{"formula": "bare RuAl(110)", "case": "ordered monolayer of the thiol C11H25NS (R-SH → RS* + ½ H2, R = 11-aminoundecyl), 3.99 molecules per nm², 1 per cell", "xc": "r2SCAN+rVV10 on rev-vdW-DF2 geometries", "remark": "this kind of calculation missed its lab check; r2SCAN+rVV10's magnetism here may be an artefact; such changes were mostly too negative", "change in work function on coating [eV]": -0.46}
{"formula": "Ga-Zn-O in the amorphous phase (Ga:Zn at. ratio 1:2)", "case": "O atom (bonded to 1 Ga and 2 Zn; 3.85 Å from the defect) at an O vacancy (charge +2; the missing O was bonded to 1 Ga and 3 Zn; nearest metals Zn at 2.3 Å, Zn at 2.8 Å, Zn at 3.3 Å, Zn at 3.3 Å and Zn at 3.6 Å)", "xc": "DFT (r2SCAN)", "remark": "not checked against measurements; a learned potential made the glass; includes a lasting rearrangement of the glass; without the cell's charged background, about 0.2 eV higher per unit of positive charge; with the core hole its sign may differ", "initial-state O 1s binding-energy shift (relative to its element's mean in the defect-free film) [eV]": -0.13, "initial-state O 1s binding-energy shift (relative to the same atom without the defect) [eV]": 0.28}
{"formula": "hexagonal Ta5N6", "sg": "P63/mcm", "case": "vanadium replacing tantalum, energetically preferred site among the inequivalent ones", "xc": "DFT (r2SCAN)", "remark": "not checked against measurements; the ideal crystal is unstable in this method", "solution energy (against bulk V and bulk Ta) [eV]": -0.98}
{"formula": "an O vacancy with added 2 H near the interface of monoclinic HfO2(001) on amorphous SiO2", "case": "5.9 Å into the monoclinic HfO2 from interface 1", "xc": "DFT (r2SCAN)", "remark": "one site in one model; its depth differs with its charge; not checked against measurements", "binding energy (positive if bound) relative to 2 free H atoms (Fermi level at the CBM of monoclinic HfO2) [eV]": 5.87}
{"formula": "gaseous GeMe2(SiH3)", "case": "name: dimethyl(silyl)germanium", "xc": "binary-encounter-Bethe (BEB) theory on Hartree-Fock orbitals with an ωB97M-V threshold", "remark": "this method missed its lab check", "peak total electron-impact ionization cross section [Å²]": 14.2}
{"formula": "La2Si2O7 (amorphous)", "case": "reaction La-O + H2S → La-SH + H-O of one molecule with one La-O bond, for one 2.41 Å bond chosen for a low-energy transition state, attacked La bonded to 7 O, leaving O bonded to 1 Si and 2 La at 97° and 121° to that bond", "xc": "r2SCAN on r2SCAN+rVV10 geometries", "remark": "barely checked against measurements; a learned potential made the glass; other bonds change too; probably about 0.2 eV too low, to judge by coupled cluster on molecules; the search is unsure in glasses with a metal; includes the molecule's move from another atom, where it may react more easily; the attacked bond doesn't fully break", "activation barrier (from the molecule's lowest state beside the bond) [eV]": 0.12}
{"formula": "In-Ga-O in the amorphous phase (In:Ga at. ratio 2:1)", "case": "O atom (of a hydroxyl; neighbours Ga at 1.93 Å (which has 5 O), In at 2.21 Å (6 O), Ga at 2.34 Å (5 O); H at 0.983 Å; 0.98 Å from the defect) at interstitial H (charge +1; as a hydroxyl; nearest metals Ga at 2.4 Å, In at 2.6 Å, Ga at 2.8 Å, Ga at 2.9 Å and In at 3.0 Å)", "xc": "DFT (r2SCAN)", "remark": "not checked against measurements; a learned potential made the glass; without the cell's charged background, about 0.2 eV higher per unit of positive charge; with the core hole its sign may differ", "initial-state O 1s binding-energy shift (relative to its element's mean in the defect-free film) [eV]": 0.69, "initial-state O 1s binding-energy shift (relative to the same atom without the defect) [eV]": 1.03}
{"formula": "In-Zn-O in the amorphous phase (In:Zn at. ratio 1:5)", "case": "In atom (neighbours O at 2.06, 2.09, 2.20, 2.25, 2.30 and 2.31 Å; nearest metal Zn at 2.85 Å), sample 3, generated by quenching, no defect introduced", "xc": "DFT (r2SCAN)", "remark": "not checked against measurements; a learned potential made the glass", "initial-state In 1s binding-energy shift (relative to its element's mean in the defect-free film) [eV]": -0.34}
{"formula": "cubic PtAl2", "sg": "Fm-3m", "case": "fluorite type, confining pressure 4 GPa, shear on (001) toward [110], other stresses free to relax, stress and strain taken from the pressurized cell", "xc": "RPBE", "remark": "not checked against measurements; in r2SCAN an instability sets in before the peak; the crystal gives way abruptly", "ideal shear strength (first peak of the true stress) [GPa]": 7.40, "engineering shear strain at the peak stress [%]": 31.5}
{"formula": "stepped Rh(100) surface with a single Nb adatom at a close-packed step", "xc": "r2SCAN+rVV10", "remark": "this method missed its lab check on metal adatoms; the program warned about an electronic state; the slab's magnetism may be an artefact", "adsorption energy at the step's foot, from the free atom (negative if bound) [eV]": -8.106}
{"formula": "ordered Hf0.5Zr0.5O2", "sg": "Pc", "case": "vacancy-vacancy pair (V_O–V_O), O sites coordinated by 2 Hf + 1 Zr (mean bond 2.11 Å) and by 2 Hf + 2 Zr (mean bond 2.19 Å), magnetic moment 1 μB for q = +3 and 0 μB for q = +2, q = +3 in its metastable geometry", "xc": "DFT (r2SCAN)", "remark": "one charge is never the lowest (negative U); the pair isn't bound at some charges; such values missed their lab check", "relaxation energy (charge +3, from the geometry of charge +2) [eV]": 0.93, "Huang Rhys factor (charge +3, from the geometry of charge +2)": 27, "effective phonon energy (charge +3, along the +3/+2 configuration coordinate) [meV]": 27, "relaxation energy (charge +2, from the geometry of charge +3) [eV]": 0.89, "Huang Rhys factor (charge +2, from the geometry of charge +3)": 25, "effective phonon energy (charge +2, along the +3/+2 configuration coordinate) [meV]": 28}
{"formula": "reaction Al(C2H5)3Br* → Al(C2H5)3* + Br* on Al-terminated D023-ZrAl3(110)", "xc": "RPBE//rev-vdW-DF2", "activation barrier from the adsorbed reactant [eV]": 0.40}
{"formula": "CH3CH(CH3)OH* → CH3CH(CH2)OH* + H* on Ru(0001) already carrying 2.9 × 10¹⁴ PF3/cm²", "case": "in-plane cell area 1.02 nm²", "xc": "harmonic transition-state theory on r2SCAN+rVV10//rev-vdW-DF2", "remark": "the same calculation in rev-vdW-DF2 missed its lab check on clean surfaces' barriers; may be too fast, as any rise to the separated fragments isn't counted", "log10 of the forward rate constant in s⁻¹ (200 °C)": 7.9, "log10 of the forward rate constant in s⁻¹ (300 °C)": 8.6, "log10 of the forward rate constant in s⁻¹ (400 °C)": 9.1}
{"formula": "α-AlF3(01-12) at its sixfold site", "case": "reaction Al* + 3 F* + 2 CH3COOH(g) → Al vacancy + AlF(CH3COO)2(g) + 2 HF(g) at a top Al atom (originally bonded to 6 F), 1.92 nm² cell", "xc": "HSE06-D3(BJ)//r2SCAN+rVV10", "remark": "r2SCAN+rVV10 missed its lab check on which materials etch", "overall reaction energy per atom removed [eV]": 4.86}
{"formula": "bismuth cluster containing 3 atoms, supported on silver(111)", "case": "lowest-lying isomer found, unreacted with the support", "xc": "DFT-PBEsol", "remark": "the same calculation in r2SCAN+rVV10 missed its lab check", "binding energy per atom against isolated adatoms (positive if bound) [eV]": 0.44, "energy to detach one atom as an isolated adatom [eV]": 0.89, "binding energy per atom against free atoms (positive if bound) [eV]": 3.24}
{"formula": "parallel bilayer of WSi2N4 in AbBcBbA AbBcBbA stacking", "case": "anion sites in capitals, lowest plane first, at a biaxial strain of +4%", "xc": "optB86b-vdW", "remark": "not checked against measurements", "energy relative to AbBcBbA BcCaCcB stacking [meV per unit cell]": 76.22, "interlayer spacing between the facing atomic planes [Å]": 3.548}
{"formula": "interstitial oxygen in low-density amorphous InGaZnO4 (4.75 g/cm³)", "case": "at a site where it rests at charge 0 as a peroxide ion, with O bonded to Ga at 1.90 Å, In at 2.28 Å, and O bonded to Zn at 2.15 Å, In at 2.25 Å, In at 2.26 Å", "xc": "HSE06 (relaxed in HSE06)", "remark": "a learned potential made the glass; not checked against measurements, and a related check on crystals missed; one site in one model; includes a lasting rearrangement of the glass", "transition level above valence band (0/-2) [eV]": 1.29}
{"formula": "anatase TiO2 with 1 Ti replaced by Be plus 1 Be interstitial per 16 f.u.", "case": "most favorable arrangement found, P1 symmetry, no external stress, a ≤ b in the ideal anatase frame", "xc": "r2SCAN+rVV10", "remark": "this method missed its lab check; the cell is polar, so this may be a frozen ferroelectric's response", "soft-mode share of the ionic permittivity along c": 0.10}
{"formula": "β-Si3N4(0001) surface with 6.0 NH2/nm² and 6.0 NH/nm²", "case": "reaction N-W(NtBu)2(NMe2)* + N2H4 → N-W(NtBu)2(NHNH2)* + HNMe2 (co-reactant's ligand exchange; following N-H* + W(NtBu)2(NMe2)2 → N-W(NtBu)2(NMe2)* + HNMe2; the grafted W is bonded to one NH of the surface), in-plane supercell area of 1.50 nm²", "xc": "r2SCAN+rVV10", "change in the cell's outward dipole (after the step, with any gaseous product gone, from the surface before the step) [e Å]": 0.01}
{"formula": "Ga-Zn-O in the amorphous phase (Ga:Zn at. ratio 5:1)", "case": "O atom (neighbours Ga at 1.84 Å (which has 4 O), Ga at 1.89 Å (4 O), Ga at 1.92 Å (4 O); 2.33 Å from the defect) at an O vacancy (charge +2; the missing O was bonded to 3 Ga; nearest metals Ga at 1.9 Å, Ga at 2.2 Å, Ga at 2.3 Å, Ga at 3.0 Å and Ga at 3.5 Å)", "xc": "DFT (r2SCAN)", "remark": "not checked against measurements; a learned potential made the glass; without the cell's charged background, about 0.2 eV higher per unit of positive charge; with the core hole its sign may differ", "initial-state O 1s binding-energy shift (relative to its element's mean in the defect-free film) [eV]": 0.75, "initial-state O 1s binding-energy shift (relative to the same atom without the defect) [eV]": 1.05}
{"formula": "H at an interstitial site in amorphous In-W oxide (In:W = 14:1 at. ratio)", "case": "simulation cell of 156 atoms, sample ID 6, Fermi level at the conduction band bottom, energies vs. ½H2", "xc": "HISS", "remark": "a learned potential made the glass; the activation energy is too high, to judge by measurements on In-Ga-Zn oxides", "lowest formation energy plus long-range migration barrier (charge +1) [eV]": 0.28}
{"formula": "reaction of MoI4 with SiHCl3 to form Mo(SiCl3)I3 and HI in the gas phase", "xc": "ωB97X-D3(BJ)", "Mo-Si distance (new bond in the first product) [Å]": 2.43, "Mo-Si Mayer bond order (new bond in the first product)": 1.00, "Hirshfeld charge on the Mo in the first product [e]": 0.30, "H-I distance (new bond in the second product) [Å]": 1.61, "H-I Mayer bond order (new bond in the second product)": 0.99}
{"formula": "amorphous In-Ga-Zn oxide (In:Ga:Zn = 2:1:3)", "case": "Zn atom (bonded to 4 O; 3.48 Å from the defect) at an O vacancy (charge 0; the missing O was bonded to 3 In and 1 Zn; nearest metals Zn at 1.9 Å, In at 1.9 Å, In at 2.1 Å, In at 2.3 Å and Ga at 3.3 Å)", "xc": "DFT (r2SCAN)", "remark": "not checked against measurements; a learned potential made the glass; with the core hole its sign may differ", "initial-state Zn 1s binding-energy shift (relative to its element's mean in the defect-free film) [eV]": -0.13, "initial-state Zn 1s binding-energy shift (relative to the same atom without the defect) [eV]": 0.02}
{"formula": "polar orthorhombic (Pca21) HfO2 with Ba on 6.25% of the cation sites and compensating vacancies on 3.12% of the O sites", "case": "(111) film at +2% biaxial strain, one quasi-random Hf30Ba2O62 cell, single domain, axis 1 the long one and 3 along the polarization as counted from fluorite", "xc": "r2SCAN+rVV10", "remark": "not checked against measurements", "elastic constant C44 [GPa]": 78, "elastic constant C55 [GPa]": 44, "elastic constant C66 [GPa]": 66}